First-principles data

crystal & space group & theory & result & experiment \\
\hline
Zr2O & P-31m & r²SCAN & density 6.91 g/cm³; energy above competing phases -3 meV/atom; cohesive energy 6.73 eV/atom; states at Fermi level 0.33 per eV per atom & - \\
Sr4Fe3O10 & I4/mmm & r²SCAN & density 5.53 g/cm³; energy above competing phases -3 meV/atom; cohesive energy 5.30 eV/atom; states at Fermi level 0.11 per eV per atom & - \\
Zn2GaPN4 & Pmn21 & r2SCAN+rVV10 & density 5.66 g/cm³; energy above competing phases 24 meV/atom; cohesive energy 4.28 eV/atom & - \\
Ni2HfSi & Pnma & r²SCAN & density 10.07 g/cm³; energy above competing phases 47 meV/atom; cohesive energy 5.84 eV/atom; states at Fermi level 0.45 per eV per atom & - \\
Zr3Al2 & P42/mnm & r2SCAN+rVV10 & density 5.35 g/cm³; energy above competing phases 41 meV/atom; cohesive energy 5.53 eV/atom; states at Fermi level 0.96 per eV per atom & density 5.34 g/cm³ (X-ray density) \\
Mg2RuGa & Fm-3m & r²SCAN & density 5.78 g/cm³; energy above competing phases 211 meV/atom; cohesive energy 3.16 eV/atom; states at Fermi level 0.45 per eV per atom & - \\
Pr4RuAg & F-43m & r2SCAN+rVV10 & density 7.65 g/cm³; energy above competing phases 7 meV/atom; states at Fermi level 0.98 per eV per atom & - \\
RuPt7 & Fm-3m & r²SCAN & density 20.06 g/cm³; energy above competing phases 35 meV/atom; cohesive energy 5.73 eV/atom; states at Fermi level 1.49 per eV per atom & - \\
ScZr2In & I4/mmm & r²SCAN & density 6.31 g/cm³; energy above competing phases 30 meV/atom; cohesive energy 4.75 eV/atom; states at Fermi level 0.74 per eV per atom & - \\
kappa-phase Zr9Mo4O3 & - & r²SCAN & density 7.55 g/cm³; energy above competing phases -3 meV/atom; cohesive energy 6.32 eV/atom; states at Fermi level 0.62 per eV per atom & - \\
enargite (Cu3AsS4) & - & r2SCAN+rVV10 & density 4.58 g/cm³; energy above competing phases 25 meV/atom; cohesive energy 3.76 eV/atom & density 4.37 g/cm³ (orthorhombic, experimental) \\
ZrGa2 & Cmmm & r2SCAN+rVV10 & density 7.29 g/cm³; energy above competing phases 28 meV/atom; cohesive energy 4.65 eV/atom; states at Fermi level 0.30 per eV per atom & - \\
MoAlB MAB phase & Cmcm & r²SCAN & density 6.41 g/cm³; energy above competing phases -44 meV/atom; cohesive energy 5.61 eV/atom; states at Fermi level 0.22 per eV per atom & density 6.373 g/cm³ \\
B1 lead monosulfide & - & optB86b-vdW & density 7.52 g/cm³; energy above competing phases -315 meV/atom & density 7500 kg/m³, or 7.5 g/cm³ (cubic, 299 K) \\
Th4PdAg & I422 & r2SCAN+rVV10 & density 11.79 g/cm³; energy above competing phases 18 meV/atom; cohesive energy 5.77 eV/atom; states at Fermi level 1.00 per eV per atom & - \\
Al12Pb & I4/mmm & r²SCAN & density 3.83 g/cm³; energy above competing phases 127 meV/atom; cohesive energy 3.41 eV/atom; states at Fermi level 0.37 per eV per atom & - \\
La7HoAg8O16 & P-1 & r2SCANh & density 6.18 g/cm³; energy above competing phases 7 meV/atom & - \\
Sb8Te9 & R-3m & r2SCAN+rVV10 & density 6.37 g/cm³; energy above competing phases -2 meV/atom; cohesive energy 2.76 eV/atom; states at Fermi level 0.01 per eV per atom & - \\
Mg2SnSiP4 & I-4 & r²SCAN & density 2.90 g/cm³; energy above competing phases 4 meV/atom; cohesive energy 3.58 eV/atom & - \\
Mg18Hg17AlS36 & C2 & r2SCANh & density 4.82 g/cm³; energy above competing phases 49 meV/atom & - \\
Bi2Mn13Al4Ge2O28 & C2/m & r2SCAN+U & density 5.16 g/cm³; energy above competing phases 69 meV/atom & - \\
BaLaGaO4 & P212121 & r²SCAN & density 6.33 g/cm³; energy above competing phases -19 meV/atom; cohesive energy 5.87 eV/atom & - \\
Cs3Ag3Bi2 & R-3m & r²SCAN & density 6.05 g/cm³; energy above competing phases 2 meV/atom & - \\
K2In7Bi & P-4m2 & r2SCAN+rVV10 & density 5.88 g/cm³; energy above competing phases 23 meV/atom; cohesive energy 2.51 eV/atom; states at Fermi level 0.32 per eV per atom & - \\
perovskite SmTiO3 & - & HSE & density 6.85 g/cm³; energy above competing phases -26 meV/atom & - \\
SrMn2(PO4)2 & P-1 & r2SCAN+U & density 3.74 g/cm³; energy above competing phases -7 meV/atom & - \\
B32PN31 & Imm2 & HSE06+D3 & density 2.34 g/cm³; energy above competing phases 104 meV/atom & - \\
Y6Pd2C & C2/m & HSE & density 5.62 g/cm³; energy above competing phases 30 meV/atom & - \\
Sr2Zn3Ge & Pmm2 & r2SCAN+rVV10 & density 4.99 g/cm³; energy above competing phases 45 meV/atom; cohesive energy 2.57 eV/atom; states at Fermi level 0.48 per eV per atom & - \\
AgCd2AlSe4 & I-42m & r²SCAN & density 5.26 g/cm³; energy above competing phases -1 meV/atom; cohesive energy 3.10 eV/atom & - \\
MgZr3N & Pm-3m & revTPSS & density 5.66 g/cm³; states at Fermi level 0.46 per eV per atom & - \\
Ag2InGaO4 & P-3m1 & r²SCAN & density 7.23 g/cm³; energy above competing phases 49 meV/atom; cohesive energy 4.08 eV/atom & - \\